Calculated properties

compound; symmetry; theory; longitudinal speed of sound in a polycrystal [km/s]; transverse speed of sound in a polycrystal [km/s]; elastic Debye temperature [K]; measured
CaCdZn2O4; Amm2; DFT (PBEsol); 5.123; 1.925; 265.0; -
cubic perovskite BaRuO3; -; MACE-MPA-0 (machine-learned potential); 5.814; 2.932; 411.9; -
Sn5SiGe6; P31m; GFN1-xTB (tight binding); 4.350; 2.183; 242.5; -
3C-AlN; -; SevenNet-l3i5 (machine-learned potential); 10.55; 5.934; 893.1; "AlN (P63mc): longitudinal speed of sound = 11 km/s; AlN (wurtzite, P63mc): transverse speed of sound = 6333 m/s, or 6.333 km/s, Debye temperature = 950 K (0 K, calorimetric)"
zinc-blende GeC; F-43m; GFN1-xTB (tight binding); 7.323; 4.379; 623.0; -
perovskite BaSnO3; -; vdW-DF2; 5.730; 3.536; 461.9; longitudinal speed of sound = 6373 m/s (cubic, ceramic, ultrasonic pulse-echo), transverse speed of sound = 3.333 km/s (cubic, single crystal, 298 K), Debye temperature = 522 K (cubic, ceramic, from elastic constants, about 95% dense, ultrasonic pulse-echo)
zinc-blende CdSe; -; PBE+D3; 3.535; 1.588; 173.9; CdSe (P63mc): longitudinal speed of sound = 3.86 km/s (300 K), transverse speed of sound = 1.54 km/s (300 K), Debye temperature = 181 K
AlGaSb2; Pmn21; DFT (PBE); 4.293; 2.494; 264.8; -
In4Sb3P; P-43m; PET-MAD-S 1.6 (machine-learned potential); 3.714; 1.974; 205.9; -
AlGa3PAs2Sb; Cm; DFT (PBE); 4.941; 2.899; 329.7; -
MnFePdSi; F-43m; MACE-MPA-0 (machine-learned potential); 5.241; 2.466; 354.4; -
Al4As3P; P-43m; PET-OMAD-S+D3(BJ) (machine-learned potential); 6.026; 3.266; 389.4; -